First-principles data

formula & symmetry & system & method & result \\
\hline
RbK2Au3As2 & R-3m & 197Au Mössbauer spectrum & r²SCAN+rVV10 & quadrupolar splitting for Au -4.74 mm/s; zz component of the Au electric-field-gradient tensor in its principal axis system -44.5 ×10²¹ V/m²; Au quadrupolar asymmetry parameter ηQ 0.15 \\
CaIr4As12 & Im-3 & 193Ir Mössbauer spectrum & DFT (r2SCAN) & quadrupolar splitting for Ir -0.13 mm/s; zz component of the Ir electric-field-gradient tensor in its principal axis system -0.81 ×10²¹ V/m²; Ir quadrupolar asymmetry parameter ηQ 0.00 \\
V4Ru3Ir & Pmmm & 193Ir Mössbauer spectrum & DFT (r2SCAN) & quadrupolar splitting for Ir 0.74 mm/s; zz component of the Ir electric-field-gradient tensor in its principal axis system 4.78 ×10²¹ V/m²; Ir quadrupolar asymmetry parameter ηQ 0.18 \\
PdCu2Au2Zn2 & C2/m & 197Au Mössbauer spectrum & DFT (r2SCAN) & quadrupolar splitting for Au 0.98 mm/s; zz component of the Au electric-field-gradient tensor in its principal axis system 8.03 ×10²¹ V/m²; Au quadrupolar asymmetry parameter ηQ 0.98 \\
Ag3IrBr2F6 & C2/m & 193Ir Mössbauer spectrum & DFT (r2SCAN) & quadrupolar splitting for Ir 4.48 mm/s; zz component of the Ir electric-field-gradient tensor in its principal axis system 27.7 ×10²¹ V/m²; Ir quadrupolar asymmetry parameter ηQ 0.56 \\
Ca2IrPt3Sn4 & P-4m2 & 193Ir Mössbauer spectrum & DFT (r2SCAN) & quadrupolar splitting for Ir -0.67 mm/s; zz component of the Ir electric-field-gradient tensor in its principal axis system -4.38 ×10²¹ V/m²; Ir quadrupolar asymmetry parameter ηQ 0.00 \\
Y6Au2C & P21/c & 197Au Mössbauer spectrum & DFT (r2SCAN) & quadrupolar splitting for Au 0.94 mm/s; zz component of the Au electric-field-gradient tensor in its principal axis system 8.58 ×10²¹ V/m²; Au quadrupolar asymmetry parameter ηQ 0.42 \\
Cu2Au2Se7 & P-1 & 197Au Mössbauer spectrum & r²SCAN+rVV10 & quadrupolar splitting for Au 2.46 mm/s; zz component of the Au electric-field-gradient tensor in its principal axis system 22.9 ×10²¹ V/m²; Au quadrupolar asymmetry parameter ηQ 0.26 \\
NiIrPt & P4/nmm & 193Ir Mössbauer spectrum & DFT (r2SCAN) & quadrupolar splitting for Ir 0.44 mm/s; zz component of the Ir electric-field-gradient tensor in its principal axis system 2.87 ×10²¹ V/m²; Ir quadrupolar asymmetry parameter ηQ 0.00 \\
ZrIrPt2 & P4/mmm & 193Ir Mössbauer spectrum & DFT (r2SCAN) & quadrupolar splitting for Ir -0.86 mm/s; zz component of the Ir electric-field-gradient tensor in its principal axis system -5.57 ×10²¹ V/m²; Ir quadrupolar asymmetry parameter ηQ 0.00 \\
SrLa3Au4 & P4/mmm & 197Au Mössbauer spectrum & DFT (r2SCAN) & quadrupolar splitting for Au 0.38 mm/s; zz component of the Au electric-field-gradient tensor in its principal axis system 3.41 ×10²¹ V/m²; Au quadrupolar asymmetry parameter ηQ 0.59 \\
La2IrPt & Amm2 & 193Ir Mössbauer spectrum & DFT (r2SCAN) & quadrupolar splitting for Ir 1.57 mm/s; zz component of the Ir electric-field-gradient tensor in its principal axis system 10.2 ×10²¹ V/m²; Ir quadrupolar asymmetry parameter ηQ 0.01 \\
Mg2AuAl3 & P63/mmc & 197Au Mössbauer spectrum & DFT (r2SCAN) & quadrupolar splitting for Au -1.58 mm/s; zz component of the Au electric-field-gradient tensor in its principal axis system -14.9 ×10²¹ V/m²; Au quadrupolar asymmetry parameter ηQ 0.00 \\
Rh3Au2Bi8 & Cmmm & 197Au Mössbauer spectrum & r²SCAN+rVV10 & quadrupolar splitting for Au 0.38 mm/s; zz component of the Au electric-field-gradient tensor in its principal axis system 3.54 ×10²¹ V/m²; Au quadrupolar asymmetry parameter ηQ 0.20 \\
Sc2CoAu & P4/mmm & 197Au Mössbauer spectrum & DFT (r2SCAN) & quadrupolar splitting for Au 1.25 mm/s; zz component of the Au electric-field-gradient tensor in its principal axis system 11.7 ×10²¹ V/m²; Au quadrupolar asymmetry parameter ηQ 0.00 \\
Rb5AuH4 & C2/m & 197Au Mössbauer spectrum & r²SCAN+rVV10 & quadrupolar splitting for Au -0.43 mm/s; zz component of the Au electric-field-gradient tensor in its principal axis system -3.74 ×10²¹ V/m²; Au quadrupolar asymmetry parameter ηQ 0.68 \\
La2NiAu & Pmn21 & 197Au Mössbauer spectrum & DFT (r2SCAN) & quadrupolar splitting for Au 2.51 mm/s; zz component of the Au electric-field-gradient tensor in its principal axis system 22.9 ×10²¹ V/m²; Au quadrupolar asymmetry parameter ηQ 0.43 \\
LaAu2Al & R-3m & 197Au Mössbauer spectrum & DFT (r2SCAN) & quadrupolar splitting for Au 1.25 mm/s; zz component of the Au electric-field-gradient tensor in its principal axis system 11.8 ×10²¹ V/m²; Au quadrupolar asymmetry parameter ηQ 0.00 \\
Ba2Au4Ge5 & Fmmm & 197Au Mössbauer spectrum & DFT (r2SCAN) & quadrupolar splitting for Au -1.60 mm/s; zz component of the Au electric-field-gradient tensor in its principal axis system -13.6 ×10²¹ V/m²; Au quadrupolar asymmetry parameter ηQ 0.83 \\
BaMgAu2Ga & I-4m2 & 197Au Mössbauer spectrum & DFT (r2SCAN) & quadrupolar splitting for Au 1.98 mm/s; zz component of the Au electric-field-gradient tensor in its principal axis system 18.6 ×10²¹ V/m²; Au quadrupolar asymmetry parameter ηQ 0.16 \\
Mg2Pd6Au & P42/mnm & 197Au Mössbauer spectrum & DFT (r2SCAN) & quadrupolar splitting for Au -1.28 mm/s; zz component of the Au electric-field-gradient tensor in its principal axis system -12.0 ×10²¹ V/m²; Au quadrupolar asymmetry parameter ηQ 0.12 \\
YNi4Au3O12 & Im-3 & 197Au Mössbauer spectrum & DFT (r2SCAN) & quadrupolar splitting for Au -1.28 mm/s; zz component of the Au electric-field-gradient tensor in its principal axis system -12.0 ×10²¹ V/m²; Au quadrupolar asymmetry parameter ηQ 0.21 \\
Sr2AuAl7 & P-4m2 & 197Au Mössbauer spectrum & DFT (r2SCAN) & quadrupolar splitting for Au -1.41 mm/s; zz component of the Au electric-field-gradient tensor in its principal axis system -13.3 ×10²¹ V/m²; Au quadrupolar asymmetry parameter ηQ 0.00 \\
Ag6AuF12 & P-1 & 197Au Mössbauer spectrum & DFT (r2SCAN) & quadrupolar splitting for Au -3.67 mm/s; zz component of the Au electric-field-gradient tensor in its principal axis system -34.6 ×10²¹ V/m²; Au quadrupolar asymmetry parameter ηQ 0.08 \\
Ca5AuIn4 & P4/mmm & 197Au Mössbauer spectrum & DFT (r2SCAN) & quadrupolar splitting for Au -0.39 mm/s; zz component of the Au electric-field-gradient tensor in its principal axis system -3.71 ×10²¹ V/m²; Au quadrupolar asymmetry parameter ηQ 0.00 \\
Tl3IrF7 & Cm & 193Ir Mössbauer spectrum & r²SCAN+rVV10 & quadrupolar splitting for Ir -6.82 mm/s; zz component of the Ir electric-field-gradient tensor in its principal axis system -44.2 ×10²¹ V/m²; Ir quadrupolar asymmetry parameter ηQ 0.03 \\
Cs4AuSe & I41/amd & 197Au Mössbauer spectrum & DFT (r2SCAN) & quadrupolar splitting for Au 0.72 mm/s; zz component of the Au electric-field-gradient tensor in its principal axis system 6.83 ×10²¹ V/m²; Au quadrupolar asymmetry parameter ηQ 0.00 \\
GdCrIrO6 & P-31c & 193Ir Mössbauer spectrum & DFT (r2SCAN) & quadrupolar splitting for Ir 1.06 mm/s; zz component of the Ir electric-field-gradient tensor in its principal axis system 6.85 ×10²¹ V/m²; Ir quadrupolar asymmetry parameter ηQ 0.00 \\
VPt6Au & P4/mmm & 197Au Mössbauer spectrum & DFT (r2SCAN) & quadrupolar splitting for Au 0.63 mm/s; zz component of the Au electric-field-gradient tensor in its principal axis system 5.90 ×10²¹ V/m²; Au quadrupolar asymmetry parameter ηQ 0.00 \\
IrCu4Zn4 & I4/mmm & 193Ir Mössbauer spectrum & DFT (r2SCAN) & quadrupolar splitting for Ir 1.23 mm/s; zz component of the Ir electric-field-gradient tensor in its principal axis system 7.99 ×10²¹ V/m²; Ir quadrupolar asymmetry parameter ηQ 0.00 \\
YIr3Zn2 & P6/mmm & 193Ir Mössbauer spectrum & DFT (r2SCAN) & quadrupolar splitting for Ir -4.11 mm/s; zz component of the Ir electric-field-gradient tensor in its principal axis system -25.8 ×10²¹ V/m²; Ir quadrupolar asymmetry parameter ηQ 0.45 \\
Y2Pt3AuGe4 & P-4m2 & 197Au Mössbauer spectrum & DFT (r2SCAN) & quadrupolar splitting for Au -0.58 mm/s; zz component of the Au electric-field-gradient tensor in its principal axis system -5.43 ×10²¹ V/m²; Au quadrupolar asymmetry parameter ηQ 0.00 \\